Computed values

When interstitial Rh in alpha-Al2O3 in R-3c (charge -1) is calculated with r2SCAN, the Bader charge of O (one atom 1.0 Å from the defect's centre) is -1.50 e, the Bader charge of Al (one atom 1.9 Å from the defect's centre) is 2.45 e, the Bader charge of Al (one atom 2.0 Å from the defect's centre) is 2.51 e, the Bader charge of Al (one atom 2.1 Å from the defect's centre) is 2.45 e, the Bader charge of Al (one atom 2.3 Å from the defect's centre) is 2.44 e and the Bader charge of O (one atom 2.7 Å from the defect's centre) is -1.68 e.

We ran transition-state theory on RPBE with PBEsol's prefactor on an isolated Mo adatom on Ru(10-10) (remark: the same calculation in r2SCAN+rVV10 missed its lab check on barriers; the slab's magnetism may be an artefact) and found that its rate per path of hopping in the easiest direction (25 °C) is 1.1e+06 s⁻¹, its rate per path of hopping in the easiest direction (100 °C) is 2.2e+07 s⁻¹, its rate per path of hopping in the easiest direction (250 °C) is 6.8e+08 s⁻¹ and its rate per path of hopping in the easiest direction (400 °C) is 4.6e+09 s⁻¹.